DFT results

At the PBEsol+SOC level, TiZr$_{2}$Ta$_{5}$Si$_{4}$ in Cmm2, no. 35 shows a computed electronic band gap of 0.0 eV.
According to PBE0@PBE, SnS$_{2}$ in Fd-3m, no. 227 (ε_[111] = +0.8%, uniaxial) has a computed electronic band gap of 2.7 eV. Experimentally, unstrained SnS2 (CdI2 type, berndtite, P-3m1) has a band gap of 2.2 eV.
At the DFT-PBE level, MoNbRe2 in C2/m shows a computed electronic band gap of 0.0 eV.
At the DFT-PBE level, MnCoPtNi in Pmmm, no. 47 (ε$_{biax}$ = -2.25% in the (100) plane) shows a computed electronic band gap of 0.0 eV.
At the DFT-PBEsol level, Ga3YN4 in P-43m (on the lattice of Ga3InN4) shows a computed electronic band gap of 1.6 eV.
At the DFT-PBE level, Ba in P6$_{3}$/mmc, no. 194 shows a computed electronic band gap of 0.0 eV. In the lab, Ba (bcc, Im-3m) shows a band gap of 0 eV (a metal, no gap).
According to DFT-r2SCAN, Ca$_{2}$Hg$_{2}$CTe in P-6, no. 174 has a computed electronic band gap of 0.0 eV.
According to DFT-PBEsol, Mn$_{3}$ZnO$_{4}$ in R-3m, no. 166 has a computed electronic band gap of 0.0 eV.